{"compound": "Mg3 Mo1 O6", "space_group": "R-3", "method": "DFT-r2SCAN", "magnetic moment [Bohr magnetons per atom]": 0.0}
{"compound": "B6 N6 Pb1 Sb2 Te1", "space_group": "P3", "method": "rev-vdW-DF2", "magnetic moment [Bohr magnetons per atom]": 0.0}